We ran DFT-PBEsol on Ba$_3$ZrTi$_2$O$_9$ (space group Cmm2) and found that its electron effective mass m* is 0.61 m_0.

We ran DFT-PBEsol on NaLa$_2$FeO$_6$ (space group R-3) (+2% biaxial (11-20) strain at constant perpendicular cell length) (remark: doubtful) and found that its electron effective mass m* is 1.49 m_0.

We ran DFT (LDA) on Mo$_4$SSe$_4$Te$_3$ (space group Pm) and found that its electron effective mass m* is 0.68 m_0.

When thortveitite-type In$_2$Ge$_2$O$_7$ (uniaxial strain ε = -0.8% along [100]) is calculated with DFT-PBE, the electron effective mass m* is 0.23 m_0.